DFT results

## Ni2Cu2ScLa (No. 164)
HSE06 hybrid DFT results
remark: doubtful: it includes the strain energy of another functional's geometry
E_f: -0.27 eV atom⁻¹

## Hg2Zn3SeS2Te2 (Cm)
HSE06 hybrid DFT results
E_f: -0.54 eV atom⁻¹

## SnVSSe3 (No. 6)
SevenNet-l3i5 (machine-learned potential) results
remark: doubtful: it includes the strain energy of another functional's geometry
E_f: -0.47 eV atom⁻¹

## Ga2AlInP2Sb2 (No. 1)
DFT (PBEsol) results
E_f: -0.22 eV atom⁻¹

## InPt2SrSb (No. 11)
OFR2 results
remark: doubtful: it includes the strain energy of another functional's geometry
E_f: -0.81 eV atom⁻¹

## ZnCd5S5Se (No. 8)
MACE-MPA-0+D3(BJ) (machine-learned potential) results
E_f: -0.68 eV atom⁻¹

## HgCd2S2Te (No. 44)
TPSS results
remark: doubtful: it includes the strain energy of another functional's geometry
E_f: -0.38 eV atom⁻¹

## CsKOs2F12 (R-3m)
DFT (PBEsol) results
E_f: -2.17 eV atom⁻¹

## Al2Ga3P2Sb3 (No. 160)
DFT-LDA results
remark: doubtful: it includes the strain energy of another functional's geometry
E_f: -0.23 eV atom⁻¹

## Mo6Ta (No. 148)
OFR2 results
remark: doubtful: it includes the strain energy of another functional's geometry
E_f: -0.06 eV atom⁻¹

## NiHf3O (No. 63)
r2SCAN meta-GGA results
E_f: -1.36 eV atom⁻¹

## Nb4Ta3N7 (No. 139)
r2SCAN meta-GGA results
E_f: -1.10 eV atom⁻¹

## GaCo2Ge2 (No. 164)
MACE-MPA-0 (machine-learned potential) results
E_f: -0.22 eV atom⁻¹

## Cs2UO4 (cesium monouranate) (No. 139)
HSE06 hybrid DFT results
E_f: -2.75 eV atom⁻¹
experiment: formation enthalpy -1927.1 kJ/mol (powder, 298.15 K, from sulphate cycle, solution calorimetry)

## GaAl7Zn4Cu8 (No. 42)
r2SCAN meta-GGA results
E_f: -0.16 eV atom⁻¹

## InBi (indium bismuthide) (No. 187)
MACE-MPA-0 (machine-learned potential) results
E_f: 0.05 eV atom⁻¹

## PtSnHfSe6 (No. 8)
rVV10 results
E_f: -0.62 eV atom⁻¹

## MgRu2Ge2 (I4/mmm)
r2SCAN meta-GGA results
E_f: -0.25 eV atom⁻¹

## Ag2SrGeS4 (No. 23)
mBEEF results
remark: doubtful: it includes the strain energy of another functional's geometry
E_f: -0.85 eV atom⁻¹

## Mg2STe (I-42d)
MS1 results
E_f: -1.24 eV atom⁻¹

## Li2Nb2Se3S (P3m1)
vdW-DF3-opt2 results
remark: doubtful: it includes the strain energy of another functional's geometry
E_f: -1.21 eV atom⁻¹

## MnK2I2Cl4 (No. 139)
HSE06 hybrid DFT results
E_f: -1.32 eV atom⁻¹

## Cu3Na3P2Se4S4 (No. 1)
PET-OMat-S+D3(BJ) (machine-learned potential) results
E_f: -0.52 eV atom⁻¹

## AlCd2AgTe4 (No. 121)
MS2 results
remark: doubtful: it includes the strain energy of another functional's geometry
E_f: -0.37 eV atom⁻¹

## WSi (No. 129)
DFT-LDA results
remark: doubtful: it includes the strain energy of another functional's geometry
E_f: -0.32 eV atom⁻¹

## Rh3TiZr2 (No. 71)
PET-OMat-S (machine-learned potential) results
E_f: -0.81 eV atom⁻¹

## Cu8TeSe3S4 (No. 1)
r2SCAN meta-GGA results
E_f: -0.10 eV atom⁻¹

## InPd2Hf (No. 123)
OFR2 results
remark: doubtful: it includes the strain energy of another functional's geometry
E_f: -0.65 eV atom⁻¹

## PtAg3 (I4/mmm)
DFT (PBEsol) results
E_f: 0.02 eV atom⁻¹

## NiAs-type niobium monosulfide (No. 194)
DFT-LDA results
remark: doubtful: it includes the strain energy of another functional's geometry
E_f: -1.22 eV atom⁻¹

## Ir2Cr (No. 189)
HSE06 hybrid DFT results
remark: doubtful: it includes the strain energy of another functional's geometry
E_f: 0.24 eV atom⁻¹

## Sn2Ni2ScLa (No. 164)
GAM results
E_f: -0.50 eV atom⁻¹